First-principles data

crystal & symmetry & case & theory & remark & result \\
\hline
Ba$_3$Sc$_2$NbO$_9$ & P$\bar{3}$m1 & neutral point defect Vac$_\text{Sc}$, 30-atom host supercell, chemical potentials taken from the elemental phases & SevenNet-l3i5 (machine-learned potential) & - & formation energy E$_f$ 12.97 eV \\
Sc$_4$Ni$_2$ZnGa & R$\bar{3}$m & - & HSEsol & - & calculated electronic band gap 0.00 eV \\
NaCaCoH$_6$(110) surface & F$\bar{4}$3m & film thickness 7.3 Å & DFT-PBEsol & - & ionization energy 4.61 eV \\
Mg2Al2Se5 & P-3m1 & sheet, 2 layers & rev-vdW-DF2 & - & ionization energy 5.12 eV \\
Sr3TiO5 & I4/mcm & Rb substituting for Sr (10-fold site), 1 in 12 & r²SCAN+D3(BJ)-ATM & - & calculated E$_{gap}$ (HOMO-LUMO) 0.000 eV \\
GaAlS$_2$Se & Cm & - & DFT (LDA) & - & calculated largest E$_g$ near the Fermi energy 1.563 eV; calculated E$_{gap}$ (HOMO-LUMO) 1.563 eV \\
Ni$_3$AuO & Pm$\bar{3}$m & - & DFT-r2SCAN & - & lattice constant a 3.832 Å \\
USbS(100) surface & P4/nmm & film thickness 4.0 Å & DFT-r2SCAN & - & electronic DOS in a window of about ±0.2 eV centered on the Fermi energy 0.686 states/eV per atom; spin polarization near E$_F$ 93.54 %; maximum local spin moment 2.657 μB \\
TiVCoAl(110) surface & F$\bar{4}$3m & film thickness 4.2 Å & DFT (LDA) & - & maximum local spin moment 1.907 μB \\
Mg$_5$Zn(11$\bar{2}$0) surface & P$\bar{6}$m2 & film thickness 7.8 Å & DFT-PBEsol & - & work function 3.56 eV \\
ScAg$_2$Zn & Cmcm & - & PET-OMat-S (machine-learned potential) & - & incompressibility 82 GPa \\
ruthenium chromium oxide (RuCrO₄) & Cmmm & - & DFT-PBEsol & - & net spin moment 0.33 μB/atom \\
Ca2IrCuN & P4/mmm & Sb substituting for Ir, 1 in 6 & SevenNet-l3i5 (machine-learned potential) & - & substitution energy E$_{sub}$ 0.27 eV \\
PtSeTe(010) surface & C2/m & film thickness 9.9 Å & DFT-HSE06 & - & calculated electronic band gap 0.00 eV \\
HfO2 & P42/nmc & Bi substituting for Hf, 1 in 16 & AK13 & - & total spin moment per cell 1 μB; maximum local spin moment 0.218 μB \\
NaScP$_2$S$_6$ & Fdd2 & point defect Zr$_\text{Sc}$, site fraction 1/4 & optPBE-vdW & - & total spin moment per cell 0.998 μB; maximum local spin moment 0.511 μB \\
Sr2Pd & Pnma & - & r²SCAN+SOC & doubtful: it includes the strain energy of another functional's geometry & formation energy per atom -0.41 eV per atom \\
Ga$_2$Te$_3$Se$_2$ & C2/m & - & rVV10 & - & incompressibility 22 GPa \\
TaRhNi$_4$ & F$\bar{4}$3m & neutral point defect Vac$_\text{Ni}$, supercell size: 24 atoms & DFT (LDA) & - & electronic DOS in a window of about ±0.4 eV centered on the Fermi energy 1.257 states/eV per atom \\
Ta4FeRh & - & (101) film, about 8 Å thick, with Ru for the outermost Fe & DFT-PBEsol & - & calculated electronic band gap 0.00 eV \\
Cu2In & Fd-3m & Cd substituting for In, 1 in 8 & DFT-PBEsol & doubtful & electronic DOS in a window of about ±0.4 eV centered on the Fermi energy 0.331 states/eV per atom \\
Fe$_3$Pt$_2$Pd$_2$Ni$_3$ & P4mm & point defect Co$_\text{Ni}$ (next to 4 Fe, 4 Ni and 4 Pt), 16.7% Co doping & DFT-r2SCAN & - & electronic DOS in a window of about ±0.4 eV centered on the Fermi energy 0.770 states/eV per atom; spin polarization near E$_F$ -60.04 %; total spin moment per cell 26.7 μB; maximum local spin moment 3.196 μB \\
Sc4Ge2O & I4/mmm & (100) surface, 6.2 Å film & MACE-MPA-0 (machine-learned potential) & - & surface energy 1.12 J m-2 \\
Ta$_4$NbVN$_6$ & P$\bar{6}$ & neutral vanadium on the tantalum site (site 1 of 3), 36-atom host supercell, chemical potentials taken from the elemental phases & DFT-HSE06 & doubtful: it includes the strain energy of another functional's geometry & formation energy E$_f$ 0.48 eV \\
Hf$_2$MnIr & Fm$\bar{3}$m & - & DFT-r2SCAN & doubtful & electronic DOS in a window of about ±0.4 eV centered on the Fermi energy 0.212 states/eV per atom \\
AgTl$_2$CrCl$_6$ & C2/m & - & DFT-r2SCAN & - & net spin moment 0.30 μB/atom \\
Mo3Si4 & I4/mmm & neutral Mo vacancy (14-fold site), 35-atom cell, Si-rich & r²SCAN+SOC & doubtful: it includes the strain energy of another functional's geometry & formation energy E$_f$ 2.39 eV \\
In$_2$Se & P6$_3$/mmc & - & DFT-r2SCAN & - & calculated electronic band gap 0.00 eV \\
Tl$_2$MnSnCl$_6$ & R$\bar{3}$ & point defect In$_\text{Mn}$, site fraction 1/4 & DFT-PBEsol & not the ground state; doubtful: the moment doesn't fit the electron count, so bands are partly filled on this k-mesh & total spin moment per cell 15 μB; maximum local spin moment 4.382 μB \\
MgSn$_3$O$_4$ & C2/m & free-standing 2D crystal, 2-layer slab & rVV10 & - & calculated electronic band gap 1.74 eV \\
Ru3Ir & P63/mmc & Ni substituting for Ru, 1 in 18 & DFT (LDA) & doubtful: it includes the strain energy of another functional's geometry & substitution energy E$_{sub}$ 0.45 eV \\
NiSbAs & Pmn21 & neutral N interstitial, 24-atom cell, from the pure elements & DFT-PBEsol & - & formation energy E$_f$ 2.20 eV \\